DFT (PBEsol) gives gold at the tin position (Au_Sn) in rhombohedral ordered Sn0.5Ge0.5Se0.5Te0.5 in R3m (1/7 substitution) a unit-cell edge length a of 4.126 angstrom, a c-axis lattice parameter of 21.20 angstrom, a mean dopant-site bond length (CN = 3) of 2.564 angstrom and a change in cell volume per atom of -0.650 %.
DFT (PBEsol) predicts that the orthorhombic HfO2 (001) surface in Pbca (t_film = 15.1 Å) has a γ_surf of 1.84 J m⁻².
AM05 gives a neutral aluminum vacancy (V_Al) in tetragonal ordered LiGa0.5Al0.5Te2 in I-4 (supercell size: 32 atoms, reference: pure elements) (remark: doubtful: it includes the strain energy of another functional's geometry) a defect formation enthalpy ΔHf of 3.01 eV.
r²SCAN+D3(BJ) predicts that a sheet of Sn2S3Se in Cm (1 layer) (remark: doubtful) has an IP of 6.59 eV.
r2SCAN meta-GGA predicts that a neutral O interstitial in AlB2-type HfB2 in P6/mmm (24-atom cell) has an electronic density of states near the Fermi level (within about 0.4 eV) of 0.129 states/eV per atom.
SevenNet-l3i5 (machine-learned potential) gives RuCoGeSi in P21 a formation energy from the elements of -0.40 eV atom⁻¹.
DFT-LDA predicts that a neutral native aluminum interstitial (Al_i) in rhombohedral ordered AlTe0.5Se0.5 in R3m (supercell size: 52 atoms, reference: pure elements) (remark: doubtful: it includes the strain energy of another functional's geometry) has a defect formation enthalpy ΔHf of 1.69 eV.
DFT (PBE) predicts that B2 CsBr has an average electron effective mass of 0.30 m0.
DFT (PBE) gives the orthorhombic Al2NiCo (110) surface in Pmm2 (t_film = 6.5 Å) a γ_surf of 1.34 J m⁻².
r²SCAN+D3(BJ) gives selenium at the sulfur position (Se_S) (next to 1 Nb and 2 W) in orthorhombic ordered NbW0.5Mo0.5S4 in Pmm2 (1/16 substitution) a substitutional energy of 0.48 eV.
PBE0@PBE predicts that an isolated sheet of trigonal ordered GaTe0.5Se0.5 in P3m1 (1 monolayer) (remark: doubtful) has an IP of 6.18 eV.
RPBE predicts that a thin (110)-oriented layer of Li (thickness ≈ 10 Å) has a computed VBM–CBM gap of 0.00 eV.
PBE+D3 gives the rhombohedral ordered Ga0.5Al0.5Sb (11-20) surface in R3m (t_film = 8.7 Å) an E_vac − E_CBM of 4.04 eV.
r2SCAN meta-GGA predicts that indium at the germanium position (In_Ge) (site 1 of 3) in hexagonal ordered Ge0.75Si0.25 in P-6m2 (1/24 substitution) has a unit-cell edge length a of 3.965 angstrom, a c-axis lattice parameter of 13.15 angstrom, a mean dopant-site bond length (CN = 4) of 2.542 angstrom and a change in cell volume per atom of 1.540 %.
DFT (PBE) gives tetragonal ordered Mo0.5W0.5Si2 in P4/nmm a frequency of the lowest Γ-point optical mode (negative values denote imaginary frequencies) of 97.67 1/cm.
PET-OMat-S (machine-learned potential) gives Ir2PtNiSi4 in Pm an atomic volume of 14.2 Å3/atom.
DFT (PBEsol) predicts that the monoclinic Al4N3F3 (100) surface in C2 (t_film = 4.1 Å) has a γ_surf of 1.95 J m⁻².
DFT (PBE) predicts that bcc Mo has an electronic density of states near the Fermi level (within about 0.4 eV) of 0.593 states/eV per atom.
DFT (PBEsol) gives the perovskite MnCaO3 (100) surface in Pnma (t_film = 7.9 Å) (remark: not the ground state) an IP of 5.47 eV.
PET-OMat-S (machine-learned potential) predicts that the tetragonal Pd2CaGe2 (100) surface in I4/mmm (t_film = 4.4 Å) has a γ_surf of 0.81 J m⁻².
BLYP+D3 gives orthorhombic ordered Mg0.75Zn0.25S in Cmmm (remark: doubtful) a hole effective mass mh* harmonically averaged over directions of 0.800 m0.
DFT (PBE) predicts that the tetragonal ordered Hf0.5Ti0.5O2 (100) surface in I-4m2 (t_film = 5.8 Å) has a computed smallest valence-to-conduction band gap at the same k-point of 2.854 eV.
DFT-LDA gives hexagonal Ba3AgN in P63/mmc (remark: doubtful: it includes the strain energy of another functional's geometry) a formation energy from the elements of -0.42 eV atom⁻¹.
DFT (PBE) predicts that the monoclinic ordered NbAs0.5P0.5 (010) surface in Pc (t_film = 9.6 Å) has a work function of 3.97 eV.